r2SCAN with HSE06 band edges predicts that a Mg_Na center in HgNa2O2 [No. 139] (under the most favorable growth conditions for the defect) (remark: further charges may be stable) has a formation energy (E_F = E_g/2) of 0.66 eV.
r2SCAN with HSE06 band edges predicts that a Ho_Ga center in ordered Ga0.75Al0.25P [No. 215] (under the most favorable growth conditions for the defect) has a formation energy (E_F = E_g/2) of 2.37 eV.
r2SCAN with HSE06 band edges gives a Mg_Er center in ErNaO2 [No. 15] (4e (0, 0.31, 0.25), under optimal growth conditions for forming this defect) (remark: further charges may be stable) a formation energy (E_F = E_g/2) of -0.50 eV.
r2SCAN+rVV10 with HSE06 band edges predicts that a Te_i center in ordered Hg0.25Cd0.75Te [No. 215] (under the most favorable growth conditions for the defect) has a formation energy (E_F = E_g/2) of 1.78 eV.
r2SCAN+rVV10 with HSE06 band edges predicts that an As_Te center in Cs2Te3 [No. 36] (4a site, fractional coordinates 0, 0.28, 0.65, growth limit where the defect forms most readily) has a formation energy (E_F = E_g/2) of 0.49 eV.
r2SCAN+rVV10 with HSE06 band edges predicts that a Tb_Zn center in ordered Mg0.5Zn0.5Te [No. 115] (under the most favorable growth conditions for the defect) (remark: further charges may be stable) has a formation energy (E_F = E_g/2) of 1.16 eV.
r2SCAN with HSE06 band edges predicts that a Se_Sb center in IrSb2 [No. 14] (4e (0.16, 0.64, 0.32), under optimal growth conditions for forming this defect) (remark: further charges may be stable) has a formation energy (E_F = E_g/2) of 0.54 eV.
r2SCAN+rVV10 with HSE06 band edges predicts that a S_i center in orthorhombic tin monosulfide [No. 62] (under the most favorable growth conditions for the defect) (remark: further charges may be stable) has a formation energy (E_F = E_g/2) of 2.20 eV.
r2SCAN with HSE06 band edges predicts that a V_C center in SiC (silicon carbide) [No. 156] (1c (2/3, 1/3, 0.95), at the chemical potentials most favorable to the defect) has a formation energy (E_F = E_g/2) of 3.39 eV.
r2SCAN+rVV10 with HSE06 band edges predicts that S on Se's site in As2SeS2 [P21/c] (in the growth that favours it most) has a formation energy (E_F = E_g/2) of 0.05 eV.
r2SCAN+rVV10 with HSE06 band edges gives a V_Al center in AlZnSbTe [No. 160] (under the most favorable growth conditions for the defect) (remark: further charges may be stable) a formation energy (E_F = E_g/2) of 1.82 eV.
r2SCAN with HSE06 band edges gives Zr on La's site in La2MgGeO6 [R-3] (in the growth that favours it most) a formation energy (E_F = E_g/2) of 1.65 eV.
r2SCAN with HSE06 band edges gives a V_Al center in Al2CaSr5O8F2 [No. 42] (under the most favorable growth conditions for the defect) a formation energy (E_F = E_g/2) of 0.97 eV.
r2SCAN+rVV10 with HSE06 band edges predicts that Hg on Cd's site in MgHgCd2S4 [I-42m] (in the growth that favours it most) has a formation energy (E_F = E_g/2) of 0.10 eV.
r2SCAN with HSE06 band edges gives a Se_Sb center in RhZrSb [No. 216] (under the most favorable growth conditions for the defect) (remark: further charges may be stable) a formation energy (E_F = E_g/2) of 0.95 eV.
r2SCAN with HSE06 band edges predicts that a V_O center in AlSr2BaO4F [No. 140] (under the most favorable growth conditions for the defect) has a formation energy (E_F = E_g/2) of 0.60 eV.
r2SCAN with HSE06 band edges gives a Si_P center in CdAsP [No. 24] (under the most favorable growth conditions for the defect) a formation energy (E_F = E_g/2) of 1.56 eV.
r2SCAN with HSE06 band edges predicts that S on O's site in TeO2 [Fdd2] (in the growth that favours it most) (remark: further charges may be stable) has a formation energy (E_F = E_g/2) of 2.15 eV.
r2SCAN with HSE06 band edges gives a La_Ca center in β-calcium nitride (under the most favorable growth conditions for the defect) (remark: further charges may be stable) a formation energy (E_F = E_g/2) of -0.30 eV.
r2SCAN with HSE06 band edges gives a H_i center in Li2B6O9F2 [No. 9] (under the most favorable growth conditions for the defect) a formation energy (E_F = E_g/2) of 1.85 eV.
r2SCAN with HSE06 band edges predicts that Cl on O's site in β-Al2TiO5 [Cmcm] (site 8f at 0 0.04 0.62, in the growth that favours it most) has a formation energy (E_F = E_g/2) of 1.35 eV.
r2SCAN with HSE06 band edges predicts that an Y_Bi center in YBiP2O8 [No. 119] (under the most favorable growth conditions for the defect) (remark: further charges may be stable; Its formation energy is below zero at every Fermi level, so either the crystal takes up this defect in bulk, or a competing phase that would limit it isn't listed) has a formation energy (E_F = E_g/2) of -0.16 eV.
r2SCAN with HSE06 band edges predicts that a V_Zn center in ZnBeSi2As4 [No. 82] (under the most favorable growth conditions for the defect) (remark: further charges may be stable) has a formation energy (E_F = E_g/2) of 1.36 eV.
r2SCAN with HSE06 band edges predicts that interstitial O in columbite-type MgV2O6 [Pbcn] (in the growth that favours it most) (remark: further charges may be stable) has a formation energy (E_F = E_g/2) of 3.42 eV.
r2SCAN with HSE06 band edges predicts that an Y_i center in YPS4 (yttrium thiophosphate) [No. 142] (under the most favorable growth conditions for the defect) (remark: further charges may be stable) has a formation energy (E_F = E_g/2) of 2.90 eV.
r2SCAN with HSE06 band edges predicts that a N_Se center in Al2CuAgSe4 [No. 121] (under the most favorable growth conditions for the defect) (remark: further charges may be stable) has a formation energy (E_F = E_g/2) of 1.89 eV.
r2SCAN+rVV10 with HSE06 band edges predicts that a Na_Tm center in InTm2Na3Se6 [No. 12] (under the most favorable growth conditions for the defect) has a formation energy (E_F = E_g/2) of 0.20 eV.
r2SCAN with HSE06 band edges gives a F_O center in TaLaBa2O6 [No. 12] (Wyckoff 4i, x = 0.27, y = 0, z = 0.2, growth conditions giving the defect its lowest formation energy) (remark: further charges may be stable) a formation energy (E_F = E_g/2) of -0.83 eV.
r2SCAN with HSE06 band edges predicts that a V_O center in TiGe2O6 [No. 15] (Wyckoff site 8f, x = 0.14, y = 0.23, z = 0.24, optimal growth conditions for forming this defect) has a formation energy (E_F = E_g/2) of -0.07 eV.
r2SCAN+rVV10 with HSE06 band edges gives a N_Te center in ScBiTe3 [No. 160] (3a site, fractional coordinates 0, 0, 0.82, growth limit where the defect forms most readily) a formation energy (E_F = E_g/2) of 1.09 eV.
r2SCAN+rVV10 with HSE06 band edges predicts that a S_As center in Ba3As14 [No. 14] (4e (0.39, 0.56, 0.82), under optimal growth conditions for forming this defect) has a formation energy (E_F = E_g/2) of 1.55 eV.
r2SCAN with HSE06 band edges gives interstitial Cu in GaF3 [R-3c] (in the growth that favours it most) (remark: further charges may be stable) a formation energy (E_F = E_g/2) of 0.54 eV.